Computed values

[rev-vdW-DF2] CH3C(CH)C(CH2)CH2 on Al-terminated RuAl(100) (remark: this method missed its lab check): formation energy (against CH4(g) and H2(g)) = 5.07 eV
[HSE06 ΔSCF on r²SCAN+rVV10 geometries] non-crystalline SiO2 carrying 4.1 OH per nm² of surface, C atom (in C2H6NSi; bonded to 3 H and N) of the adsorbed product of the step O-SiH(NMe2)2* → O-SiH(NMeCH2)* + HNMe2 (earlier: SiH(NMe2)3 binds at O-H and loses NMe2 as HNMe2), adsorbate coverage of 0.69 per nm² (remark: not checked against measurements; one small patch, and a learned potential made the glass; the surface is metastable, as it has a lower form; the product may have lower forms): core-level C 1s binding-energy shift (relative to C bonded to 3 H and N in gaseous SiH(NMe2)3) = 0.29 eV
[PBEsol on r²SCAN+rVV10 geometries] anatase TiO2 with 1 Hf for Ti in 16 formula units, stress-free, space group P-4m2, the ideal anatase cell's axes a ≤ b (remark: this method missed its lab check): optical permittivity along a = 6.67, optical permittivity along b = 6.67, optical permittivity along c = 6.10
[DD-PBE0 on HSE06 geometries] ZB gallium(III) arsenide, defect pair of a H interstitial defect and a vacant As site, charge -1, spin 1/2, about C1 symmetry, nucleus: As with 4 Ga at 2.44 to 2.49 Å, 2.49 Å from the atom with the most spin (remark: this charge is never the stable one; the isotropic part lacks core polarization): isotropic ⁷⁵As hyperfine coupling a = 152 MHz, axial ⁷⁵As hyperfine coupling b (A∥ = a + 2b) = 23.2 MHz
[r2SCAN meta-GGA] a-In-Ga-O (cation ratio In:Ga = 3:1), O atom (bonded to 3 In; 2.87 Å from the defect) at an O vacancy holding two H (charge 0; as two H on metals; the missing O was bonded to 1 In and 2 Ga; nearest metals Ga at 1.8 Å, In at 2.2 Å, Ga at 2.5 Å, Ga at 2.9 Å and Ga at 3.5 Å) (remark: not checked against measurements; a learned potential made the glass; with the core hole its sign may differ): initial-state O 1s binding-energy shift (relative to its element's mean in the defect-free film) = -0.27 eV, initial-state O 1s binding-energy shift (relative to the same atom without the defect) = 0.02 eV
[r²SCAN+rVV10//rev-vdW-DF2] acetylacetone (Hacac) adsorbed on the Co(0001) surface, Hacac: acetylacetone (enol) (remark: the same calculation in rev-vdW-DF2 missed its lab check): adsorption energy (negative if bound) = -1.33 eV, formation energy (against CH4(g), H2O(g) and H2(g)) = 4.69 eV
[r²SCAN with spin–orbit coupling] tetragonal BaNi2P4, geometry optimized at the r²SCAN level: ballistic conductance per area (across the (001) plane) = 0.353 ×10¹⁵ S/m², ballistic conductance per area (across the (100) plane) = 0.369 ×10¹⁵ S/m², ballistic conductance per area (across the (110) plane) = 0.408 ×10¹⁵ S/m², ballistic conductance per area (across the (101) plane) = 0.386 ×10¹⁵ S/m², ballistic conductance per area (across the (111) plane) = 0.404 ×10¹⁵ S/m²
[r²SCAN with HSE06 band edges] zinc-blende Ge0.5Si0.5, Ir substitutional on Ge (remark: spin-orbit coupling matters here, and is left out; less sure for a partly filled d or f shell; not converged with the cell's size): transition level above valence band (0/-1) = 0.79 eV, transition level below conduction band (0/-1) = 0.30 eV
[harmonic transition-state theory on rev-vdW-DF2] elementary step BHN(C(CH3)(NCH3))(CH3)* → BN(C(CH3)(NCH3))(CH3)* + H* on the (111) surface of rhodium (remark: this method missed its lab check on barriers): log10 of the forward rate constant in s⁻¹ (200 °C) = 12.7, log10 of the forward rate constant in s⁻¹ (300 °C) = 12.9, log10 of the forward rate constant in s⁻¹ (400 °C) = 13.0, log10 of the backward rate constant in s⁻¹ (300 °C, per site at unit coverages) = 7.9
[GGA-PBEsol] aluminum-doped HfO2, antipolar orthorhombic phase (Pbca), 6.25% of cation sites doped, 1.56% of oxygen sites vacant as compensation, +1% biaxial strain relative to the polar phase's (001) plane, lowest-energy orientation for this phase, one Hf30Al2O63 SQS cell (remark: not checked against measurements): energy relative to the polar Pca21 film = 1.1 meV per formula unit
[ωB97M-V/C-PCM//B3LYP-D4] OH⁻-mediated Si–O bond scission in the SiO2 model cluster SiF3-OSi(OH)F2 in water, 3 added explicit waters, c(etchant) = 1 mol/L, along the associative path (remark: this method missed its lab check; the change with temperature is unreliable): log10 of the Eyring rate per bond in s⁻¹ (80 °C, 1 mol/L of etchant) = 3.2
[r²SCAN+rVV10//rev-vdW-DF2] SiIN(CH3)2* dissociation to N(CH3)2* + SiI* on Si-terminated MoSi2(112) (tetragonal phase) (remark: the same calculation in rev-vdW-DF2 missed its lab check): activation barrier from the adsorbed reactant = 0.20 eV
[harmonic transition-state theory on optB88-vdW//rev-vdW-DF2] reaction Mo((CH3)3CNH2)((CH3)3CN)N* → Mo((CH3)3CN)N* + (CH3)3CNH2* on Mo/N-terminated β-Mo2N(001) (remark: the same calculation in rev-vdW-DF2 missed its lab check on barriers; the program warned about an electronic state): log10 of the backward rate constant in s⁻¹ (300 °C, per site at unit coverages) = 5.1
[HSE06 on r²SCAN geometries] GaN (space group F-43m), In on Ga's site at the intrinsic stacking fault on (111), charge 0 (remark: not checked against measurements): segregation energy (on the site nearest the fault plane, negative if bound) = -0.001 eV, segregation energy (on the lowest site near the fault, negative if bound) = -0.007 eV
[scalar-relativistic LDA] pair of neutral Mo and Re atoms in vacuum, lowest state found, referenced to the free atoms (remark: not checked against measurements; lacks spin-orbit coupling, which matters here): interaction energy (1.8 Å apart) = -4.841 eV, interaction energy (2 Å apart) = -5.676 eV
[TASK] interstitial H near the interface of SiO2 on Si0.5Ge0.5(001) strained to Si, Si0.5Ge0.5, 2.1 Å from interface 1, bonding to Si: 2 at charge +1, 1 at charge -1 (remark: one site in one model; one charge is only metastable; includes a wider rearrangement of the stack; its depth differs with its charge; the same calculation in HSE06 missed its lab check): transition level above valence band of Si0.5Ge0.5 (0/-1) = -0.03 eV